DFT results

* Fe on In's site near the interface of amorphous HfO2 on amorphous In3GaZn2O8, 0.7 Å into the amorphous In3GaZn2O8 from interface 2, at a site bonded to 6 O: TASK (remark: one site in one model; one charge is only metastable; the glass itself may hold the carrier; includes a wider rearrangement of the stack; not converged with the cell's size) transition level above valence band of amorphous In3GaZn2O8 (+2/+1) -0.53 eV